At the vdW-DF-C09 level, Pd$_7$In in I4/mmm (under an applied pressure of 5 GPa) shows a density of states within about 0.2 eV of the Fermi level of 1.230 states/eV per atom.

At the LAK level, Au$_5$Li$_4$ in I4/mmm (remark: doubtful) shows a density of states within about 0.2 eV of the Fermi level of 0.329 states/eV per atom.

According to PBEsol, CaIrPb2 in Cmcm (+2% biaxial strain in the (001) plane, other dimensions held) has a density of states within about 0.2 eV of the Fermi level of 0.526 states/eV per atom, an energy relative to the unstrained cell of 8.751 meV/atom and a mean in-plane stress, positive in tension of 2.790 GPa.

At the r2SCAN+rVV10 level, LaRuC2 in Cmcm shows a density of states within about 0.2 eV of the Fermi level of 0.521 states/eV per atom.